Computed values

Task: estimate the SevenNet-0 (machine-learned potential) result for GST225 [Cm, no. 8] (uniaxial strain ε = -1.2% along [010]).
Answer: volume 32.2 Å^3/atom

Q: What does PET-OMAD-S (machine-learned potential) give for YSc2InN4 [I-4m2]?
A: The volume is 12.3 Å^3/atom.